First-principles data

## GeNiTb (#62)
r2SCAN meta-GGA results
incompressibility: 111 GPa

## Co2Fe7Lu3 (#166)
r2SCAN meta-GGA results
incompressibility: 124 GPa

## Y4Te3Se2S2 (C2/m)
r2SCAN+rVV10 results
incompressibility: 53 GPa

## CuRhZr (#62)
r2SCAN meta-GGA results
incompressibility: 163 GPa

## InIrO4 (#14)
r2SCAN meta-GGA results
incompressibility: 205 GPa

## Ga2OSc4 (#139)
r2SCAN meta-GGA results
incompressibility: 94 GPa

## Ge2Ni4Zr (#136)
r2SCAN meta-GGA results
incompressibility: 185 GPa

## OZn2Zr3 (#213)
r2SCAN meta-GGA results
incompressibility: 134 GPa

## SrPd5 (P6/mmm)
r2SCAN meta-GGA results
incompressibility: 121 GPa

## Al3AuNb2 (#194)
r2SCAN meta-GGA results
incompressibility: 166 GPa

## FeGa (#166)
r2SCAN meta-GGA results
incompressibility: 129 GPa

## Li2Si (#166)
r2SCAN meta-GGA results
incompressibility: 34 GPa

## Cd6O8Pt (#225)
r2SCAN meta-GGA results
incompressibility: 134 GPa

## HfZr2N3 (P-3m1)
r2SCAN meta-GGA results
incompressibility: 268 GPa

## NbO6ScSr2 (#14)
r2SCAN+rVV10 results
incompressibility: 166 GPa

## ordered MgSe0.75S0.25 (#160)
r2SCAN+rVV10 results
incompressibility: 53 GPa

## Cu3SSe3Ta (#160)
r2SCAN+D4 results
incompressibility: 42 GPa

## BeSe4Zn3 (#121)
r2SCAN meta-GGA results
incompressibility: 69 GPa

## GaPdSc (#62)
r2SCAN meta-GGA results
incompressibility: 115 GPa

## Ba4TiSn3O12 (P4/mmm)
r2SCAN meta-GGA results
incompressibility: 164 GPa

## Cd2MgSe3 (#9)
r2SCAN meta-GGA results
incompressibility: 51 GPa

## Ga5P3Se3 (#9)
r2SCAN+rVV10 results
incompressibility: 60 GPa

## Ca4LaTe5 (#87)
r2SCAN meta-GGA results
incompressibility: 43 GPa

## γ-CuBr (F-43m)
r2SCAN+rVV10 results
incompressibility: 54 GPa
measured: bulk modulus 38.7 GPa

## manganese(II) iodate (#4)
r2SCAN+U results
incompressibility: 31 GPa

## α-Ni2P2Th
r2SCAN meta-GGA results
incompressibility: 152 GPa

## FePd5 (#65)
r2SCAN meta-GGA results
incompressibility: 185 GPa

## In3Se2 (#166)
r2SCAN+rVV10 results
incompressibility: 32 GPa

## ClHMgS (#186)
r2SCAN+rVV10 results
incompressibility: 25 GPa

## Pt2SnY (#194)
DFT (PBEsol) results
incompressibility: 145 GPa

## CdSnO3 (Pnma)
r2SCAN meta-GGA results
incompressibility: 186 GPa
measured: CdSnO3 (phase not stated): bulk modulus 185 GPa

## AuGa (#62)
r2SCAN meta-GGA results
incompressibility: 101 GPa